When p-type carriers in GaPd (space group P2₁3, cubic) is calculated with HSE06 + SOC, the maximum PF/τ at 300 K is 4.6 ×10¹⁰ W/(m K² s), the maximum PF/τ at 600 K is 16 ×10¹⁰ W/(m K² s) and the maximum PF/τ at 900 K is 28 ×10¹⁰ W/(m K² s).
When holes in Pr(OH)3 (space group P63/m) is calculated with r²SCAN + SOC, the maximum PF/τ at 300 K is 5.1 ×10¹⁰ W/(m K² s), the maximum PF/τ at 600 K is 15 ×10¹⁰ W/(m K² s) and the maximum PF/τ at 900 K is 24 ×10¹⁰ W/(m K² s).
When p-type carriers in Dy₂O₃ (space group P3̄m1, trigonal) is calculated with r²SCAN + SOC, the maximum PF/τ at 300 K with a Seebeck coefficient of at least 100 μV/K in magnitude is 13 ×10¹⁰ W/(m K² s).
We ran HSE06 + SOC on p-type carriers in Ag₃LaSe₃ (space group R3̄, rhombohedral) and found that its maximum PF/τ at 300 K is 9.0 ×10¹⁰ W/(m K² s), its maximum PF/τ at 600 K is 25 ×10¹⁰ W/(m K² s) and its maximum PF/τ at 900 K is 36 ×10¹⁰ W/(m K² s).
We ran r²SCAN + SOC on p-type carriers in In₃CuSb₂Te₂ (space group P4̄m2, tetragonal) (remark: The undoped crystal's own electrons and holes change the coefficient by 10 μV/K or more up to 10¹⁹ per cm³ at 300 K, up to 10¹⁹ at 600 K and up to 10²⁰ at 900 K, and the second set's often at heavier doping and lower temperature too. Those values, of which some even have their sign reversed, hang on the gap, and on giving electrons and holes the same relaxation time. r2SCAN usually makes a gap too narrow) and found that its maximum PF/τ at 300 K is 4.4 ×10¹⁰ W/(m K² s), its maximum PF/τ at 600 K is 12 ×10¹⁰ W/(m K² s) and its maximum PF/τ at 900 K is 19 ×10¹⁰ W/(m K² s).
We ran r²SCAN + SOC on p-type carriers in Ag₂CaGeSe₄ (space group I222, orthorhombic) (remark: The undoped crystal's own electrons and holes change the coefficient by 10 μV/K or more up to 10¹⁸ per cm³ at 300 K, up to 10¹⁹ at 600 K and up to 10¹⁹ at 900 K, and the second set's often at heavier doping and lower temperature too. Those values hang on the gap, and on giving electrons and holes the same relaxation time. r2SCAN usually makes a gap too narrow. HSE06 gives these bands a gap of 0.63 eV) and found that its maximum PF/τ at 300 K is 3.2 ×10¹⁰ W/(m K² s), its maximum PF/τ at 600 K is 8.9 ×10¹⁰ W/(m K² s) and its maximum PF/τ at 900 K is 16 ×10¹⁰ W/(m K² s).
We ran HSE06 + SOC on p-type carriers in Hg₃MgTe₄ (space group P4̄3m, cubic) and found that its maximum PF/τ at 900 K with a Seebeck coefficient of at least 100 μV/K in magnitude is 30 ×10¹⁰ W/(m K² s).
When free carriers (electrons) in PbInRh₃S₂ (space group R3̄m, rhombohedral) is calculated with r²SCAN + SOC (remark: The undoped crystal's own electrons and holes change the coefficient by 10 μV/K or more up to 10²¹ per cm³ at 300 K, up to 10²¹ at 600 K and up to 10²¹ at 900 K, and the second set's often at heavier doping and lower temperature too. Those values hang on the overlap, and on giving electrons and holes the same relaxation time. r2SCAN can close a real gap. HSE06 gives these bands no gap), the maximum PF/τ at 300 K is 2.2 ×10¹⁰ W/(m K² s), the maximum PF/τ at 600 K is 5.1 ×10¹⁰ W/(m K² s) and the maximum PF/τ at 900 K is 4.5 ×10¹⁰ W/(m K² s).
When free carriers (electrons) in ZnY₂S₄ thiospinel is calculated with r²SCAN + SOC, the maximum PF/τ at 300 K is 2.1 ×10¹⁰ W/(m K² s), the maximum PF/τ at 600 K is 5.7 ×10¹⁰ W/(m K² s) and the maximum PF/τ at 900 K is 10 ×10¹⁰ W/(m K² s).
When p-type carriers in scheelite VScO₄ is calculated with r²SCAN + SOC, the maximum PF/τ at 300 K is 22 ×10¹⁰ W/(m K² s), the maximum PF/τ at 600 K is 39 ×10¹⁰ W/(m K² s) and the maximum PF/τ at 900 K is 45 ×10¹⁰ W/(m K² s).
When p-type carriers in RhAs₂ (space group P2₁/c, monoclinic) is calculated with r²SCAN + SOC (remark: The undoped crystal's own electrons and holes change the coefficient by 10 μV/K or more up to 10¹⁹ per cm³ at 600 K and up to 10²⁰ at 900 K, and the second set's often at heavier doping and lower temperature too. Those values hang on the gap, and on giving electrons and holes the same relaxation time. r2SCAN usually makes a gap too narrow. HSE06 gives these bands a gap of 0.68 eV), the maximum PF/τ at 300 K with a Seebeck coefficient of at least 100 μV/K in magnitude is 21 ×10¹⁰ W/(m K² s).
We ran HSE06 + SOC on p-type carriers in ZrP₂O₇ (space group Pnnm, orthorhombic) and found that its maximum PF/τ at 300 K is 11 ×10¹⁰ W/(m K² s), its maximum PF/τ at 600 K is 21 ×10¹⁰ W/(m K² s) and its maximum PF/τ at 900 K is 27 ×10¹⁰ W/(m K² s).
When free carriers (electrons) in KNO₃ phase IV is calculated with HSE06 + SOC (remark: The electrons are so heavy that they may hop rather than move in bands, which the calculation assumes), the maximum PF/τ at 300 K is 13 ×10¹⁰ W/(m K² s), the maximum PF/τ at 600 K is 17 ×10¹⁰ W/(m K² s) and the maximum PF/τ at 900 K is 16 ×10¹⁰ W/(m K² s).
We ran r²SCAN + SOC on p-type carriers in FeSi₄P₄ (space group P1, triclinic) (remark: The undoped crystal's own electrons and holes change the coefficient by 10 μV/K or more up to 10¹⁸ per cm³ at 900 K, and the second set's often at heavier doping and lower temperature too. Those values hang on the gap, and on giving electrons and holes the same relaxation time. r2SCAN usually makes a gap too narrow. HSE06 gives these bands a gap of 1.76 eV) and found that its maximum PF/τ at 300 K is 27 ×10¹⁰ W/(m K² s), its maximum PF/τ at 600 K is 47 ×10¹⁰ W/(m K² s) and its maximum PF/τ at 900 K is 56 ×10¹⁰ W/(m K² s).
We ran HSE06 + SOC on electrons in Cd5OS4 (space group I-4m2) and found that its maximum PF/τ at 300 K is 1.6 ×10¹⁰ W/(m K² s), its maximum PF/τ at 600 K is 4.4 ×10¹⁰ W/(m K² s) and its maximum PF/τ at 900 K is 7.7 ×10¹⁰ W/(m K² s).
When p-type carriers in Zn₂Ca₂P₃ (space group C2/m, monoclinic) is calculated with HSE06 + SOC, the maximum PF/τ at 300 K is 8.2 ×10¹⁰ W/(m K² s), the maximum PF/τ at 600 K is 16 ×10¹⁰ W/(m K² s) and the maximum PF/τ at 900 K is 23 ×10¹⁰ W/(m K² s).